Computed values

According to PET-OMat-S (machine-learned potential), zinc-blende ZnSe (F4̄3m) (+2% (111) biaxial strain) has a strain-induced change in total energy of 6.844 meV per atom and an avg. in-plane stress (+ = tension) of 2.249 GPa. At the PET-MAD-S 1.6 (machine-learned potential) level, wurtzite AlN (P6₃mc) (uniaxial [11̄00] strain of +1.5%) shows a strain-induced change in total energy of 2.459 meV per atom and a σ_uniaxial (tensile > 0) of 4.961 GPa. At the MEAM (force field) level, Al (Fm3̄m) (uniaxial [001] strain of +1%) shows a strain-induced change in total energy of 0.359 meV per atom and a σ_uniaxial (tensile > 0) of 0.694 GPa. According to PET-OMat-S (machine-learned potential), SiC (P3m1) (+0.75% (0001) biaxial strain) has a strain-induced change in total energy of 1.802 meV per atom and an avg. in-plane stress (+ = tension) of 3.520 GPa. According to PW91, AlBNP (P3m1) (+0.8% (0001) biaxial strain) has a strain-induced change in total energy of 1.941 meV per atom and an avg. in-plane stress (+ = tension) of 3.218 GPa. At the AM05+SOC level, rutile SnO2 (P42/mnm) (-3% biaxial strain in the (001) plane, other dimensions held) shows a strain-induced change in total energy of 30.98 meV per atom and an avg. in-plane stress (+ = tension) of -14.13 GPa. At the GGA-PBEsol level, GaBAs₂ (R3m) (uniaxial [0001] strain of +3%) shows a strain-induced change in total energy of 10.10 meV per atom and a σ_uniaxial (tensile > 0) of 5.885 GPa. According to r²SCAN, HfSiC₂ (R3m) (-2.4% (0001) biaxial strain) has a strain-induced change in total energy of 17.48 meV per atom and an avg. in-plane stress (+ = tension) of -9.253 GPa. At the PET-OMat-S+D3(BJ) (machine-learned potential) level, NiSi₃P₄ (I4̄2m) (-3% (001) biaxial strain) shows a strain-induced change in total energy of 13.65 meV per atom and an avg. in-plane stress (+ = tension) of -4.424 GPa. At the r²SCAN level, antifluorite Li₂O (-1.2% (111) biaxial strain) shows a strain-induced change in total energy of 2.038 meV per atom and an avg. in-plane stress (+ = tension) of -2.837 GPa. At the CHGNet 0.3.0 (machine-learned potential) level, rock-salt InTe (-2% (111) biaxial strain) shows a strain-induced change in total energy of 0.248 meV per atom and an avg. in-plane stress (+ = tension) of -0.133 GPa. At the DFT-LDA level, ordered Mg₀.₅Zn₀.₅O (P4/mmm) (+2.4% (110) biaxial strain) shows a strain-induced change in total energy of 9.364 meV per atom and an avg. in-plane stress (+ = tension) of 6.283 GPa. According to GGA-PBE, ordered Mg₀.₅Zn₀.₅Se (R3̄m) ((0001) biaxial strain, ε∥ = +2%, ε⊥ = 0) has a strain-induced change in total energy of 7.336 meV per atom and an avg. in-plane stress (+ = tension) of 2.908 GPa. At the GGA-PBEsol level, B₂NAs (P4̄m2) ([110] axis strained by +3%, remaining dimensions unchanged) shows a strain-induced change in total energy of 9.639 meV per atom and a σ_uniaxial (tensile > 0) of 11.02 GPa. At the PW91 level, carobbiite (KF) (+3% (001) biaxial strain) shows a strain-induced change in total energy of 7.129 meV per atom and an avg. in-plane stress (+ = tension) of 1.750 GPa. According to MEAM (force field), body-centered cubic V (+0.75% (110) biaxial strain) has a strain-induced change in total energy of 0.994 meV per atom and an avg. in-plane stress (+ = tension) of 1.517 GPa. At the LAK level, zinc-blende GaSb (F-43m) (+0.75% biaxial strain in the (110) plane) shows a strain-induced change in total energy of 1.279 meV per atom and an avg. in-plane stress (+ = tension) of 0.771 GPa. According to PET-OMAD-S (machine-learned potential), B1 ZrN ((001) biaxial strain, ε∥ = +3.6%, ε⊥ = 0) has a strain-induced change in total energy of 52.25 meV per atom and an avg. in-plane stress (+ = tension) of 17.87 GPa. At the GFN1-xTB (tight binding) level, wurtzite GaN (P63mc) (-3% biaxial strain in the (0001) plane, other dimensions held) shows a strain-induced change in total energy of 18.72 meV per atom and an avg. in-plane stress (+ = tension) of -8.247 GPa. According to PET-OMAD-S+D3(BJ) (machine-learned potential), Zn2SSe (P-4m2) (-3% biaxial strain in the (001) plane) has a strain-induced change in total energy of 9.964 meV per atom and an avg. in-plane stress (+ = tension) of -2.730 GPa. At the SevenNet-l3i5 (machine-learned potential) level, GaBP₂ (P3m1) ((0001) biaxial strain, ε∥ = +2%, ε⊥ = 0) shows a strain-induced change in total energy of 7.554 meV per atom and an avg. in-plane stress (+ = tension) of 3.580 GPa. At the GGA-PBEsol level, layered LiCoO₂ (R3̄m) ((0001) biaxial strain, ε∥ = +1.5%, ε⊥ = 0) shows a strain-induced change in total energy of 4.716 meV per atom and an avg. in-plane stress (+ = tension) of 6.816 GPa. At the r2SCAN+rVV10 level, ordered Ge₀.₅Si₀.₅C (P6̄m2) (+0.75% [112̄0]/[0001] shear strain) shows a strain-induced change in total energy of 0.022 meV per atom and a τ_shear of 0.058 GPa. According to GFN1-xTB (tight binding), ZB InP ([110] axis strained by +2.4%, remaining dimensions unchanged) has a strain-induced change in total energy of 4.983 meV per atom and a σ_uniaxial (tensile > 0) of 2.462 GPa. At the PET-OMat-S (machine-learned potential) level, LiBGeO4 (I-4) (+0.8% biaxial strain in the (001) plane) shows a strain-induced change in total energy of 0.501 meV per atom and an avg. in-plane stress (+ = tension) of 0.981 GPa. According to PBE+D3(BJ), beta-Sn (I4₁/amd) (+0.8% (001) biaxial strain) (remark: doubtful) has a strain-induced change in total energy of 0.917 meV per atom. According to Tersoff (force field), B3 ZnO (+1% (111) biaxial strain) has a strain-induced change in total energy of 1.620 meV per atom and an avg. in-plane stress (+ = tension) of 2.205 GPa. At the MACE-MPA-0 (machine-learned potential) level, AlSb (F4̄3m) (+3.6% [001]/[110] shear strain) shows a strain-induced change in total energy of 3.914 meV per atom and a τ_shear of 1.161 GPa. At the RPBE level, α-GeTe (+2% (112̄0) biaxial strain) shows a strain-induced change in total energy of 3.661 meV per atom and an avg. in-plane stress (+ = tension) of 0.961 GPa. According to MEAM (force field), hcp Li ([0001] axis strained by +3%, remaining dimensions unchanged) has a strain-induced change in total energy of 1.519 meV per atom and a σ_uniaxial (tensile > 0) of 0.753 GPa. At the PET-MAD-S 1.6 (machine-learned potential) level, fluorite-type CoSi₂ (uniaxial [110] strain of +1%) shows a strain-induced change in total energy of 0.702 meV per atom and a σ_uniaxial (tensile > 0) of 1.861 GPa. At the PBEsol+D3(BJ) level, Mg3ZnO4 (Pm-3m) (-3% biaxial strain in the (001) plane) shows a strain-induced change in total energy of 20.77 meV per atom and an avg. in-plane stress (+ = tension) of -12.92 GPa.